Simulation summary

At the HSE06 hybrid DFT level, a neutral C interstitial in Ta2MoAlN2 (P4/nmm) (48-atom cell, from the pure elements) (remark: doubtful: it includes the strain energy of another functional's geometry) shows a formation energy of 1.55 eV.
According to r2SCAN meta-GGA, the (112̄0) face of YAgS₂ (No. 156) (film thickness 6.0 Å) has a surface energy of 0.71 J/m2.
At the DFT (PBEsol) level, VCr₇C₄O₄ (No. 8) (remark: doubtful: the cells may be in different spin or electronic states, so their differences needn't come from the stated change) shows a mean distance from Cr to its 6 nearest neighbours of 2.075 Å.
According to DFT (PBEsol), the (010) face of ordered GaP₀.₅Sb₀.₅ (No. 8) (film thickness 8.2 Å) has a calculated smallest direct gap of 1.259 eV.
At the PBEsol+DMFT level, the (112̄0) face of CoAuAgSn₂ (No. 156) (film thickness 6.5 Å) shows a calculated band gap of 0.00 eV.
According to CAM-B3LYP, a boron-for-germanium substitution (B(Ge)) in NaGaGeS₄ (No. 82) (site fraction 1/4) has a calculated gap between filled and empty levels of 0.000 eV, a net spin moment of the cell of 1 μB and a largest spin moment on one atom of 0.133 μB.
At the PET-MAD-S 1.6 (machine-learned potential) level, a neutral Se-on-In antisite (5-fold site) in In3Se2 (Fdd2) (30-atom cell, In-rich) shows a formation energy of 0.29 eV.
According to HSE06 hybrid DFT, Ag₂B₂SSe₃ (No. 1) has a median energy of the optical transitions of 5.987 eV.
According to DFT (PBEsol), BaAu₃Bi₃ (No. 176) has a density of states within about 0.4 eV of the Fermi level of 0.383 states/eV per atom, a shear modulus (Hill average) of 16.09 GPa, a Young's modulus (Hill average) of 43.79 GPa, an elastic constant C11 of 62.58 GPa, an elastic constant C12 of 38.62 GPa and an elastic constant C13 of 48.12 GPa.
According to r2SCAN meta-GGA, the (11-20) surface of Mg2YCu2Ge2 (R-3m) (8.4 Å film) has a work function of 3.88 eV.
At the DFT (PBEsol) level, a platinum-for-copper substitution (Pt(Cu)) (site 2 of 3) in Co₃Ag₂Cu₃ (No. 156) (with 16.7% platinum) shows a density of states within about 0.4 eV of the Fermi level of 0.730 states/eV per atom, a spin polarisation near the Fermi level of -54.88 %, a net spin moment of the cell of 10.44 μB and a largest spin moment on one atom of 1.774 μB.
At the HSE06 hybrid DFT level, NbTaMo7 (Fmm2) shows a volume of 15.9 Å³/atom.
According to DFT (PBEsol), the (100) face of CaAg₂GeS₄ (No. 23) (film thickness 16.9 Å) has an ionization energy of 5.06 eV.
According to r²SCAN+D3(BJ), the (001) face of scheelite ScVO₄ (film thickness 10.5 Å) has a surface energy of 0.92 J/m2.
According to DFT (PBEsol), a (100) film of Fe2RhAu (about 8 Å thick ({110} on the underlying tetragonal axes)) has a density of states within about 0.2 eV of the Fermi level of 1.048 states/eV per atom, a spin polarisation near the Fermi level of -54.98 % and a largest spin moment on one atom of 3.041 μB.
According to MACE-MPA-0 (machine-learned potential), the neutral iron vacancy (V(Fe)) in ScFeAl₂ (No. 123) (relative to the pure elements, supercell of 32 atoms) has a formation energy of 0.73 eV.